compound, symmetry, theory, calculated band gap [eV]
triclinic AgCo9Cu2, "P-1, #2", HSE06, 0.00